Crystal	Space group	System	Method	Remark	Magnetic moment on the atom [μ_B]
titanium trialuminide (TiAl₃)	I4/mmm	(001)-oriented surface, D022 structure, 17.1 Å slab, relaxed in the 1×1 cell, cut between atomic planes 2.14 Å apart, with Al outermost on one side and Ti and Al on the other, on the side cut with Al outermost, for the outermost Al atom	r2SCAN	r2SCAN probably overstates the clean faces' magnetism	0.00